When a neutral Ca vacancy (14-fold site) in Ca3Pd2Sn3 (P-1) (32-atom cell) is calculated with hybrid DFT (HSE06) (remark: doubtful: the average over energy may be far from the value at the Fermi level itself, and can even change the other way), the density of states within about 0.4 eV of the Fermi level is 0.371 states/eV per atom.
When oP10-CrB4(001) (4.2 Å film) is calculated with BEEF-vdW (remark: doubtful), the work function is 5.0 eV.
When a Pt-on-Ir substitution in tetragonal Zn2IrMg (No. 139) (1 in 9) is calculated with DFT (r2SCAN), the lattice constant a is 3.809 Å, the lattice constant c is 7.908 Å, the mean distance from the doped site to its 12 nearest neighbours is 2.748 Å and the change in volume per atom is 0.320 %.
When Ge substituting for Co in B2 CoAl (Pm-3m) (1 in 16) is calculated with MACE-MPA-0 (machine-learned potential), the substitution energy is 2.4 eV.
When tetragonal ordered In0.8Ga0.2P (No. 119) is calculated with SevenNet-0 (machine-learned potential), the elastic constant C44 is 31.73 GPa, the Poisson's ratio (Hill average) is 0.288, the Vickers hardness (empirical estimate) is 4.363 GPa, the longitudinal speed of sound in a polycrystal is 4.640 km/s, the transverse speed of sound in a polycrystal is 2.533 km/s and the elastic Debye temperature is 286.8 K.
When monoclinic Ba4SbI5(100) (No. 12) (10.1 Å film) is calculated with DFT-LDA, the ionization potential is 4.3 eV.
We ran DFT (PBEsol) on the (110) surface of La3ScZn4 (P4/mmm) (12.3 Å film) and found that its surface energy is 1.0 J/m².
When orthorhombic GaNi2Fe4Mn (No. 38) is calculated with DFT (r2SCAN), the density of states within about 0.4 eV of the Fermi level is 0.762 states/eV per atom, the spin polarisation near the Fermi level is -54.15 % and the largest spin moment on one atom is 3.710 μB.